Th2Zn17-type Sm₂Fe₁₅Al₂ / r²SCAN (remark: 4f moments left out) / largest atomic moment: 2.81 μB / magnetisation: 1.59 T / size of the spin polarisation at Fermi level: 51 % / lead of parallel spins over the best other order: 104 meV per magnetic atom
tetragonal CrNbO₄ [I4₁md, No. 109] / r²SCAN / largest atomic moment: 2.37 μB / magnetisation: 0.00 T / lead of parallel spins over the best other order: -3 meV per magnetic atom
Li24CaMn3Cl32 [I4/mmm] / r2SCAN+U (remark: the magnetic order is undecided) / largest atomic moment: 4.48 μB / magnetisation: 0.05 T / lead of parallel spins over the best other order: -1 meV per magnetic atom
rhombohedral Mn₄Co₃ [R3̄, No. 148] / r²SCAN / largest atomic moment: 3.44 μB / magnetisation: 1.83 T / size of the spin polarisation at Fermi level: 85 % / lead of parallel spins over the best other order: -116 meV per magnetic atom